r²SCAN run on zirconium disilicide (#63), manganese diffusing by the vacancy mechanism, on Zr's site, paired with a Zr vacancy, axes c < a < b finished: QB(Mn, TS) from Bader charge analysis = 0.37 e, μ(Mn) at the transition state = 2.95 μB, defect relaxation volume in the saddle-point configuration = 0.0 Å3, nearest manganese-silicon distance at the transition state = 2.29 angstrom
r²SCAN run on Mo2C (Pbcn), Mn migration by the vacancy mechanism, on Mo's site, paired with a vacancy of Mo, axes a < c < b finished: manganese Bader net charge in the minimum-energy state = 0.84 e, m_Mn, lowest-energy state = 3.21 μB, relaxation volume Ω_rel of the lowest-energy state = -5.9 Å3, shortest Mn-C distance in the lowest-energy state = 2.05 angstrom
r²SCAN run on Ta (P42/mnm), Mn migration by the interstitial mechanism finished: manganese Bader net charge in the minimum-energy state = -1.18 e, m_Mn, lowest-energy state = 0 μB, relaxation volume Ω_rel of the lowest-energy state = 12.7 Å3, shortest Mn-Ta distance in the lowest-energy state = 2.16 angstrom